Calculated properties

rev-vdW-DF2//r²SCAN+rVV10 gives the etch step H(g) → H (on the site's neighbour Si), with none of the surface's bonds parted (the first reaction of H• near the Si-Si back bond of (*Si)2SiCl2; once the site has reacted with 1 Cl2) on Cl/Si0.5Ge0.5(100)-(2×1) at a coverage of one Cl on each dimer atom (near the site: one Si that starts bonded to Si at 2.33, Si at 2.35, Si at 2.35 and Ge at 2.41 Å, 1.22 nm² cell) (remark: not checked against measurements; includes the strain of a crowded layer; one random arrangement of the alloy) an adsorption energy ΔE_ads of the unreacted species (more negative = more strongly bound) of -0.07 eV and a product energy relative to the separated reactants of -0.96 eV.

HSE06 on r²SCAN geometries gives an In atom (bonded to 6 O; 3.69 Å from the defect) at an O vacancy holding one H (charge -1; as H on metal; the missing O was bonded to 2 In and 1 Ga; nearest metals In at 2.0 Å, Ga at 2.2 Å, In at 2.3 Å, In at 3.4 Å and Ga at 3.6 Å) in non-crystalline In–Ga–Zn oxide with [In]:[Ga]:[Zn] = 3:1:1 (remark: such values missed their lab check, which had only other elements; a learned potential made the glass; metals trap two of the electrons, and in HSE06 such forms are almost never as stable as charge +1) a C_Q(¹¹⁵In) of -257 MHz.

PBEsol predicts that the band of the bend of OH bonded to Hf and O (mixed with the torsion of OH bonded to Si; bend of OH bonded to Hf and Si; the lower in wavenumber of 2 such; 2 modes per cell) at the reacting site after the step O-HfCl3* + H2O2 → O-HfCl2(OOH)* + HCl (earlier: HfCl4 binds at O-H and loses Cl as HCl) on (101) surface of α-cristobalite SiO2 with 4.9 Q³ silanols/nm² (1.6 nm² supercell) (remark: not checked against measurements; the product may have lower forms; less sure, as it couples to atoms that were held; rough, from few k-points) has an IR intensity per cell summed over both in-plane directions of 170 km/mol.

r²SCAN gives an O atom (bonded to 4 In; 2.28 Å from the defect) at an O vacancy (charge +2; the missing O was bonded to 4 In; nearest metals In at 2.1 Å, In at 2.3 Å, In at 2.5 Å, In at 2.6 Å and In at 3.3 Å) in amorphous In-Zn oxide (In:Zn = 2:1) (remark: such values missed their lab check; a learned potential made the glass) an oxygen-17 quadrupolar coupling C_Q of 2.83 MHz and an EFG tensor asymmetry of 0.24.

harmonic transition-state theory on r²SCAN+rVV10//rev-vdW-DF2 predicts that the surface reaction SiH3N(CH3)2* → SiH2N(CH3)2* + H* on silicon-terminated CoSi2(111) precovered with 3.6 CO/nm² (1.12 nm² surface supercell) (remark: the same calculation in rev-vdW-DF2 missed its lab check on clean surfaces' barriers; any barrier to entering the layer is left out; may be too fast, as any rise to the separated fragments isn't counted) has a log10 of the reactive sticking coefficient at 300 °C, neglecting site blocking by the layer of -1.7.

ωB97M-V/SMD//B3LYP-D4 gives Si–O bond cleavage in Si(OH)F2-OSi(OH)3 (a cluster model of SiO2) by aqueous F⁻ in the presence of NH4⁺ (3 additional explicit water molecules, 1 M preassociated etchant, associative pathway) (remark: this method missed its lab check; the change with temperature is unreliable) a largest free energy barrier at 80 °C measured from the reactants or any preceding minimum of 70.0 kJ/mol and a base-10 logarithm of the per-bond Eyring rate in s⁻¹ at 80 °C and a pre-associated etchant concentration of 1 mol L⁻¹ of 2.5.

r²SCAN+rVV10 gives polar orthorhombic (Pca21) ZrO2 with Al on 3.12% of the cation sites and H on 1.56% of the anion sites (stress-free, one quasi-random Zr31AlO63H cell) (remark: not checked against measurements) a mean optical dielectric constant of 5.03.

r²SCAN ΔSCF on r²SCAN+rVV10 geometries gives a surface Zn atom (bonded to 5 O, and to Cl of the adsorbate; 1.0 Å below the adsorbate-free surface's top heavy atom) beside intact adsorbed BCl3 on hydroxylated wurtzite ZnO(0001) (5.6 bridging OH/nm²) (surface concentration Γ = 0.92 nm⁻²) (remark: its lab check passed, but had no case like this; the slab has an unscreened polarization field; the slab's own field lowers the top's lines by roughly 0.2 eV against the substrate's; at best metastable, as a reacted form is lower; a bond of the surface opens) a Zn 2p3/2 core-level shift with respect to the substrate line of 0.00 eV and a Zn 2p3/2 core-level shift excluding final-state screening, relative to the same line of the substrate of -0.43 eV.

harmonic transition-state theory on optB88-vdW//rev-vdW-DF2 predicts that IrCl(CO)3* → IrCl(CO)2* + CO* on Ir(111) precovered with 6.8 Cl atoms/nm² (1.03 nm² surface supercell) (remark: the same calculation in rev-vdW-DF2 missed its lab check on clean surfaces' barriers; the layer rearranges into a higher form than its reference, and a lower one may exist; may be too fast, as any rise to the separated fragments isn't counted) has a log10 of the rate constant of the forward reaction in s⁻¹ at 200 °C of 8.1, a log10 of the rate constant of the forward reaction in s⁻¹ at 300 °C of 8.8, a log10 of the rate constant of the forward reaction in s⁻¹ at 400 °C of 9.4 and a log10 of the reactive sticking coefficient at 300 °C, neglecting site blocking by the layer of 0.0.

HSE06 on r²SCAN geometries predicts that an In atom (bonded to 5 O and 1 H; to 5 O without the defect; 2.08 Å from the defect) at interstitial H (charge -1; as H on metal; nearest metals Ga at 1.6 Å, In at 2.1 Å, Zn at 2.9 Å, Zn at 3.4 Å and Zn at 3.4 Å) in amorphous In-Ga-Zn oxide (In:Ga:Zn = 1:2:1) (remark: such values missed their lab check, which had only other elements; a learned potential made the glass; usually not the lowest form at this charge; includes a lasting rearrangement of the glass) has a C_Q(¹¹⁵In) of -335 MHz.

r²SCAN gives an O vacancy with added H near the interface of monoclinic HfO2(001) on amorphous SiO2 (0.2 Å from interface 1 in m-HfO2) (remark: one site in one model; the defect moves or rebonds away from this site; includes a wider rearrangement of the stack; its depth differs with its charge; the same calculation in HSE06 missed its lab check) a trap level E_t(+1/-1) above E_V of monoclinic HfO2 of 3.77 eV.

rev-vdW-DF2//r²SCAN+rVV10 gives the reaction Sc* + 3 F* + 2 C2H6(g) → Sc vacancy + ScF(C2H5)2(g) + 2 HF(g) at a top Sc atom (originally bonded to 5 F) on ScF3(100) at its fivefold site (1.62 nm² cell) (remark: r2SCAN+rVV10 missed its lab check on which materials etch; includes a rearrangement of the surface; the vacancy's form may be peculiar to r2SCAN+rVV10) an overall reaction energy per atom removed of 10.21 eV.